tetragonal Ga2Te3 (space group I4_1md), P_Te (2-fold site), substitution level 1/18 by DFT (r2SCAN) => total magnetic moment per cell 1 Bohr magnetons, maximum local spin moment 0.460 Bohr magnetons
rhombohedral K3AuSe2 (space group R-3c), neutral Se_Au, 24-site supercell by rMS-RPBEl => total magnetic moment per cell 1.001 Bohr magnetons, maximum local spin moment 0.214 Bohr magnetons
orthorhombic Y3CTe (space group Cmcm), Gd_Y (14-fold site), substitution level 1/18 by DFT (r2SCAN) (remark: doubtful) => total magnetic moment per cell 7.214 Bohr magnetons
monoclinic SnHfSi2O7 (space group C2), B_Si, 16.7% B substitution by TASK => total magnetic moment per cell 1 Bohr magnetons, maximum local spin moment 0.446 Bohr magnetons
orthorhombic LaMn2SiN (space group Cmcm), Bi_Mn, substitution level 1/12 by HSE03 (remark: not the ground state) => total magnetic moment per cell 34.17 Bohr magnetons, maximum local spin moment 3.414 Bohr magnetons
monoclinic Li3TaO4 (space group C2/m), neutral Vac_Ta, 48-site supercell by optB88-vdW => total magnetic moment per cell 4.989 Bohr magnetons, maximum local spin moment 0.829 Bohr magnetons
InAlAsSb (space group R3m), neutral Al vacancy, 28-atom cell by DFT-PBEsol (remark: doubtful: the moment doesn't fit the electron count, so bands are partly filled on this k-mesh) => total magnetic moment per cell 0.505 Bohr magnetons, maximum local spin moment 0.043 Bohr magnetons
anhydrite III (CaSO4) (space group P6_422), Y_Ca, substitution level 1/6 by r2SCAN+rVV10 => total magnetic moment per cell 1 Bohr magnetons, maximum local spin moment 0.338 Bohr magnetons
trigonal InMnVF6 (space group P312), neutral O_i, 27-site supercell by DFT-PBEsol => total magnetic moment per cell 19 Bohr magnetons, maximum local spin moment 4.263 Bohr magnetons
tetragonal YVO4 (space group I4_1/amd), Pt_V, 25% Pt substitution by LAK => total magnetic moment per cell 1 Bohr magnetons, maximum local spin moment 0.465 Bohr magnetons
orthorhombic PrOI (space group Cmme), Br_I, substitution level 1/8 by rVV10 => total magnetic moment per cell 0.000 Bohr magnetons, maximum local spin moment 1.887 Bohr magnetons
Tl3In2I5 (space group C2/m), Cd substituting for In, 1 in 6 by DFT-PBEsol => total magnetic moment per cell 1 Bohr magnetons, maximum local spin moment 0.388 Bohr magnetons
modified spinel Zn2SiO4, Mn_Si, substitution level 1/4 by DFT-PBEsol => total magnetic moment per cell 3 Bohr magnetons, maximum local spin moment 2.316 Bohr magnetons
CsRb2Ag3As2 (space group R-3m), neutral As vacancy, 32-atom cell by DFT-PBEsol (remark: doubtful) => total magnetic moment per cell 0.250 Bohr magnetons, maximum local spin moment 0.010 Bohr magnetons
monoclinic InVO4 (space group C2/m), P substituting for O (site 1 of 5), 1 in 32 by r2SCAN+rVV10 => total magnetic moment per cell 1 Bohr magnetons, maximum local spin moment 0.364 Bohr magnetons
monoclinic BaAl4O7 (space group C2/c), Zn_Al (site 2 of 2), substitution level 1/8 by DFT-PBEsol => total magnetic moment per cell 1 Bohr magnetons, maximum local spin moment 0.175 Bohr magnetons